{"compound": "Gd2Mo3O12", "space_group": "C2/c", "system": "(11-1) surface", "method": "band alignment (HSE06, as a correction to r2SCAN)", "remark": "about 0.7 eV more on a face of like energy", "barrier for electrons from GaAs by HSE06 [eV]": -0.93, "limiting barrier from GaAs by HSE06 at the most stable face [eV]": -0.93}